{"compound": "F_O in amorphous In-Ga-Zn-O (In:Ga:Zn = 5:1:6)", "method": "r2SCAN meta-GGA", "remark": "a learned potential made the glass; not checked against measurements; some of the neutral vacancies are shallow in r2SCAN, and may ionise in a larger cell", "standard deviation over sites of the Fermi level, counted upwards from the conduction band minimum, at which the ion takes two electrons and parts into a neutral O vacancy and a distant ion (charge +1) [eV]": 0.25}
{"compound": "F_O in amorphous In-Ga-Zn-O (In:Ga:Zn = 3:1:2)", "method": "HSE06 (relaxed in HSE06)", "remark": "a learned potential made the glass; not checked against measurements; the sites that gave a value needn't be typical; some of the neutral vacancies are shallow in r2SCAN, and may ionise in a larger cell", "standard deviation over sites of the Fermi level, counted upwards from the conduction band minimum, at which the ion takes two electrons and parts into a neutral O vacancy and a distant ion (charge +1) [eV]": 0.29}